Simulation summary

Compound	System	Method	Remark	Result
clean Cu(111) surface	reaction Ru(tmm)(CO)3 → Ru(tmm)(CO)2* + CO* (Ru(tmm)(CO)3 = tricarbonyl(trimethylenemethane)ruthenium) at a full inhibitor layer of p-toluidine (bound by toluidine → C7H8N* + ½ H2; 4.0 per nm²), 1.48 nm² surface unit cell	rev-vdW-DF2//r2SCAN+rVV10	not checked against measurements; a surface atom is drawn up, over an unknown barrier; the inhibitors move aside, over an unknown barrier	reaction energy from the separated reactants to the adsorbed products 1.32 eV
α-cristobalite SiO2(101) slab terminated with NH2 at 4.9 groups/nm²	tricarbonyl(trimethylenemethane)ruthenium adsorbed, 1.63 nm² surface unit cell, gas-phase pressure of 10 Pa	transition-state theory on HSE06-D3(BJ)//r2SCAN+rVV10	not checked against measurements; the slab has a lower form; the surface is metastable, as it has a lower form	log10 of the equilibrium fractional coverage by the intact molecule at 250 °C, ignoring reactions -8.0
bare cubic TaN(100), distorted	(ethylcyclopentadienyl)(pyrrolyl)ruthenium adsorbed, 1.54 nm² cell	transition-state theory on r2SCAN+rVV10	not checked against measurements; a structure isn't fully relaxed; the adsorbed molecule has a nearly broken bond; the ideal slab's distortion is peculiar to this cell	activation energy for molecular desorption from the Arrhenius equation at 250 °C 3.20 eV; log10 of the attempt frequency for molecular desorption in s⁻¹ at 250 °C 18.1; log10[k_des,mol (s⁻¹)] at 150 °C -20.1; log10[k_des,mol (s⁻¹)] at 250 °C -12.7; log10[k_des,mol (s⁻¹)] at 350 °C -7.8; log10[k_des,mol (s⁻¹)] at 450 °C -4.3
amorphous HfO2 with 6.7 OH per nm²	reaction [C4H7O2]* + Hf(NMe2)4 → NMe2* + [C4H7O2]Hf(NMe2)3* (Hf(NMe2)4 = tetrakis(dimethylamido)hafnium) at a full inhibitor layer of butanoic acid (bound by nPrCOOH + OH* → C4H7O2* + H2O; 5.0 per nm²), less one molecule per cell,, 1.19 nm² cell	r2SCAN+rVV10	not checked against measurements; one patch of a glass that a learned potential made	reaction energy from the separated reactants to the adsorbed products 1.76 eV
amorphous Ta2O5 with 4.7 OH per nm² plus the O-MoOCl3* groups left by O-H* + MoOCl4 → O-MoOCl3* + HCl	reaction MoOCl3* + H2 → MoHOCl2* + HCl, 1.27 nm² surface unit cell, gas-phase pressure of 10 Pa	transition-state theory on r2SCAN+rVV10	not checked against measurements; a lower path may exist; one patch of a glass that a learned potential made; the precursor's own reaction is doubtful; the slab has a lower form	Arrhenius parameter E_a for the rate constant from the adsorbed state at 250 °C 0.96 eV; log10 of the prefactor of the reaction from the adsorbed state in s⁻¹ at 250 °C 10.4; decadic logarithm of the rate coefficient in s⁻¹ for reaction out of the adsorbed state at 250 °C 1.2; log10 of the rate constant of the reverse reaction in s⁻¹ at 250 °C 8.8; log10 of the reaction probability at 250 °C -11.9
clean Ru(0001) surface	reaction Al(iBu)3 → C12H26Al* + H* (by C-H scission; Al(iBu)3 = triisobutylaluminium) at a full inhibitor layer of butanethiol (bound by BuSH → C4H9S* + ½ H2; 5.7 per nm²), less one molecule per cell,, 1.57 nm² surface unit cell	r2SCAN+rVV10	an unconfirmed saddle	length of the reacting C–H bond in the transition-state structure 1.59 Å; length of the reacting H–Ru bond in the transition-state structure 1.70 Å; length of the reacting C–Ru bond in the transition-state structure 2.30 Å
TiN(100) (clean surface)	RuO4 adsorbed on a full inhibitor layer of octylphosphonic acid (bound by OctPO3H2 → PC8H18O3* + ½ H2; 5.0 per nm²), 1.78 nm² surface unit cell, gas-phase pressure of 10 Pa	transition-state theory on rev-vdW-DF2//r2SCAN+rVV10	not checked against measurements; its electronic state is in doubt; with estimated vibrations	log10 of the equilibrium fractional coverage by the intact molecule at 250 °C, ignoring reactions 0.0
a-MoO3 surface (4.1 OH nm⁻²) representing the native oxide of molybdenum	bis(ethylcyclopentadienyl)ruthenium adsorbed on a full inhibitor layer of 3-hexyne (bound by hexyne + H* → C6H11*; 2.7 per nm²), less one molecule per cell,, 1.46 nm² surface unit cell, gas-phase pressure of 10 Pa	transition-state theory on HSE06-D3(BJ)//r2SCAN+rVV10	not checked against measurements; one patch of a glass that a learned potential made; with estimated vibrations	log10 of the equilibrium fractional coverage by the intact molecule at 250 °C, ignoring reactions -7.1